First-principles data

| Formula | Space group | Case | Method | Average outward relaxation of the first-neighbor shell around the defect [Å] | Largest atomic shift in the host crystal [Å] |
|---|---|---|---|---|---|
| Al2Mg | Cmmm | neutral Al-site vacancy (site 2 of 3), 36-atom cell | DFT-r2SCAN | -0.020 | 0.179 |
| Ga2MgGeN4 | I-4 | neutral Ge-site vacancy, 40-atom cell | DFT-PBEsol | 0.357 | 0.358 |
| Zr2TiHfO8 | I-42m | neutral Ti on the Zr site, 24-atom cell | DFT-r2SCAN | -0.175 | 0.229 |
| Ga4TeSe2S | P3m1 | neutral Ga on the S site, 32-atom cell | PBE+D3(BJ) | 0.050 | 0.140 |
| Si5C4Ge | I-4 | neutral Ge-site vacancy, 40-atom cell | DFT-PBE | -0.247 | 0.333 |
| YSc4N5 | Immm | neutral N vacancy (site 3 of 3), 30-atom cell | DFT-PBE | 0.105 | 0.116 |
| Li15Si4 | I-43d | neutral Li vacancy (13-fold site), 38-atom cell | DFT-PBEsol | -0.049 | 0.408 |
| rock-salt SnSe | - | neutral Se-site vacancy, 32-atom cell | DFT-PBEsol | -0.180 | 0.420 |
| Sc3YO6 | R3 | neutral Y on the Sc site (site 3 of 3), 40-atom cell | DFT-PBEsol | 0.083 | 0.095 |
| SiSn | P1 | neutral Sn vacancy (site 1 of 6), 24-atom cell | DFT-PBEsol | -0.659 | 2.439 |
| AlGaInSb3 | Imm2 | neutral In on the Ga site, 30-atom cell | DFT-PBEsol | 0.135 | 0.142 |
| AlN | F-43m | neutral Al vacancy, 32-atom cell | DFT-PBE | 0.215 | 0.215 |
| Na6CdCl8 | Fm-3m | neutral Na vacancy, 30-atom cell | DFT-PBE | 0.081 | 0.104 |
| MoWS2Se2 | P3m1 | neutral S-site vacancy (site 2 of 4), 36-atom cell | PBE+D3(BJ) | 0.015 | 0.082 |
| TaLaBa2O6 | R-3 | neutral O-site vacancy, 40-atom cell | DFT-PBEsol | 0.042 | 0.315 |
| SnSi4C5 | P3m1 | neutral Sn vacancy, 40-atom cell | DFT-PBEsol | -0.033 | 0.167 |